First-principles data

1. Pt2 Se5 Ta1 Te1 in Cm: rVV10 formation energy -0.4 eV/atom
2. Mo2 Re1 Se2 Te4 in P-6m2: DFT (r2SCAN) (remark: doubtful: it includes the strain energy of another functional's geometry) formation energy -0.2 eV/atom
3. W2NbSi6 in Fmmm: rMS-RPBEl (remark: doubtful: it includes the strain energy of another functional's geometry) formation energy -0.4 eV/atom
4. Au1 Cu5 in P-62m: PET-OMat-S (machine-learned potential) formation energy 0.0 eV/atom
5. Al5 As4 P1 in I-4m2: PBEsol+D3(BJ) formation energy -0.4 eV/atom
6. Au1 Cu2 Hg5 in I4/mmm: DFT-PBEsol formation energy 0.2 eV/atom
7. YMgRh2Ge2 in P-3m1: DFT (LDA) formation energy -0.8 eV/atom
8. B5P3Sb2 in R3m: PET-MAD-S 1.6 (machine-learned potential) formation energy 0.0 eV/atom